DFT (r2SCAN) predicts that NiSi2 (space group Fm-3m) has a N(E) within ~0.2 eV of E_F of 0.272 states/eV per atom and an average band velocity magnitude at E_F of 6.645 10⁵ m/s.